Calculated properties

Formula, Symmetry, Case, experimental value, Method, Remark, Result
Ba2Bi2O7, C2/m, -, -, DFT-r2SCAN, -, onset energy of strong light absorption (abs. coeff. 10/μm) 2.132 eV; reflectance R at λ = 589 nm 20.54 %; index of refraction at 589 nm 2.580; optical extinction coefficient at a wavelength of 589 nm 0.413; index of refraction at 193 nm 1.692; optical extinction coefficient at a wavelength of 193 nm 0.406
Hg2BeSeTe2, P3m1, -, -, DFT-r2SCAN, -, D_calc 7.029 g/cm3; mean NN distance 2.587 Å; unit cell dimension a 4.329 Å; c 10.84 Å; ⟨d⟩ from the Be site to its 4 NNs 2.520 Å
Pb7Se3Te4, R-3m, "14% unlike-species pairs, R-3m ordering", -, vdW-DF-C09, doubtful: it includes the strain energy of another functional's geometry, formation enthalpy -0.5 eV atom⁻¹
Mn2Fe3Ni2, I4mm, biaxially strained by -3% in the (110) plane, -, DFT-PBEsol, "doubtful: the cells may be in different spin or electronic states, so their differences needn't come from the stated change", spin polarization near E_F 19.87 %; largest atomic spin magnetic moment 1.855 Bohr magnetons; total energy per atom referenced to zero strain 8.179 meV/atom
MoSeTe, Cm, -1.5% biaxial strain in the (100) plane, -, DFT (LDA), -, "theoretical direct gap E_g,dir 0.869 eV"
Pt3Ga2, P-3m1, -, -, DFT-r2SCAN, -, electronic density of states near the Fermi level (within about 0.2 eV) 0.411 states/eV per atom
benitoite-type BaSi4O9, -, -, -, WC, -, theoretical energy band gap 4.4 eV
Zn4Cu3, I4/mmm, uniaxial [110] strain of -1.5%, -, DFT-HSE06, -, electronic density of states near the Fermi level (within about 0.2 eV) 0.195 states/eV per atom
β-As2Te3, R-3m, -, As2Te3 (C2/m): band gap 1.0 eV (298 K), SCAN+rVV10, -, "theoretical direct gap E_g,dir 0.196 eV"
Mn3GaVSe8, R3m, -, -, DFT-PBEsol, doubtful, electronic density of states near the Fermi level (within about 0.4 eV) 0.497 states/eV per atom; spin polarization near E_F -20.18 %; largest atomic spin magnetic moment 2.374 Bohr magnetons
Hf3Nb3Pt2, Pmm2, -4.5% uniaxial strain along [010], -, DFT-HSE06, -, average volume per atom 18 Å3/atom
ordered NbPtSe2.5Te1.5, P3m1, -, -, DFT (LDA), doubtful: it includes the strain energy of another functional's geometry, formation enthalpy -0.4 eV atom⁻¹